Calculated properties

* PbCsSb (space group P6₃mc, No. 186): HSE06 calculated E_g 0.71 eV
* Ho6WO12 (space group R-3): HSE06 (remark: 4f levels left out) calculated E_g 4.48 eV
* Zn₂Dy₂Ba₃As₂O₅ (space group P4₂/mnm, No. 136): HSE06 (remark: 4f levels left out) calculated E_g 0.69 eV
* WDy₂O₆ (space group C2/c, No. 15): HSE06 (remark: 4f levels left out) calculated E_g 4.00 eV
* GaAsS₃ (space group Cmc2₁, No. 36): DD-r²SCANH with spin-orbit coupling calculated E_g 2.07 eV
* Sc5N4F (space group I4/m): r2SCAN calculated E_g 0.00 eV
* Be₄MgSe₅ (space group I-4, No. 82): evGW0 calculated E_g 4.57 eV
* Al₂In₂ZnHg₃Cs₄Te₁₂ (space group C2/c, No. 15): HSE06 calculated E_g 1.90 eV
* NiPd3O4 (space group Fmmm): r²SCAN+U calculated E_g 0.00 eV
* GaMoO2 (space group P2/c): r2SCAN calculated E_g 0.00 eV
* SnGa₄Sb₂Se (space group I-42m, No. 121): HSE06 calculated E_g 0.67 eV
* WN2 (space group P63/mmc): r2SCAN calculated E_g 1.42 eV
* NbGaLaLiN₄ (space group P3₁, No. 144): HSE06 calculated E_g 3.49 eV
* VCa₅O₆ (space group C2/m, No. 12): r²SCAN+U calculated E_g 2.38 eV
* lanthanum stannate pyrochlore: HSE06 calculated E_g 4.40 eV [expt.: band gap 4.5 eV (pyrochlore)]
* CaO2 (space group Pa-3): HSE06 calculated E_g 5.83 eV
* SnY₃N (space group Pm-3m, No. 221): r2SCAN calculated E_g 0.00 eV
* Al₄PbBaO₈ (space group P2₁, No. 4): DD-RSH-CAM with spin-orbit coupling calculated E_g 6.35 eV
* Na₃LiMg₄Al₂P₆O₂₄ (space group Cc, No. 9): r2SCAN calculated E_g 5.84 eV
* Se₂O₅ (diselenium pentoxide) (space group P2₁/c, No. 14): HSE06+D3 calculated E_g 4.78 eV
* BiAsO₃ (space group P2₁/c, No. 14): HSE06+D3 calculated E_g 3.62 eV
* VPbTl₂O₄ (space group P2₁/m, No. 11): r²SCAN+U calculated E_g 0.75 eV
* Hf₅Ca₂O₁₂ (space group P1, No. 1), no spin: HSE06 calculated E_g 6.27 eV
* Li3Y2Zr5N9 (space group R3m): PBEsol calculated E_g 0.00 eV